DFT results

Q: What does r2SCAN give for B substituting for N (B<sub>N</sub>) (site 3 of 3) in HfTa<sub>5</sub>N<sub>6</sub> (P-3m1, no. 164) (1 in 24)?
A: The near-Fermi-level density of states (DOS, window half-width ≈ 0.4 eV) is 0.307 states/eV per atom.